DFT results

harmonic transition-state theory on RPBE//rev-vdW-DF2 gives the reaction MoO2Br2* → MoOBr2* + O* on Si-terminated Mo3Si(110) precovered with 3.7 N(CH3)2 per nm² (1.35 nm² cell) (remark: the layer rearranges into a higher form than its reference, and a lower one may exist; the search may have missed a lower arrangement of the layer; may be too fast, as any rise to the separated fragments isn't counted; the reactant is unbound in this method, so this means little) a log10(k_1/s⁻¹), forward step, T = 200 °C of 8.1, a log10(k_1/s⁻¹), forward step, T = 300 °C of 9.0 and a log10(k_1/s⁻¹), forward step, T = 400 °C of 9.6.

harmonic transition-state theory on RPBE//rev-vdW-DF2 gives CH3OH* → CH3* + OH* on PF3-precovered Ir(111) (2.9 PF3/nm²) (1.03 nm² cell) a log10(k_1/s⁻¹), forward step, T = 200 °C of -8.5, a log10(k_1/s⁻¹), forward step, T = 300 °C of -4.6, a log10(k_1/s⁻¹), forward step, T = 400 °C of -1.9, a log10 of the reverse rate constant in s⁻¹ at 300 °C, per site at unit coverages of -4.2 and a base-10 logarithm of the reaction probability per incident gas molecule at 300 °C, if not blocked by the layer of -21.4.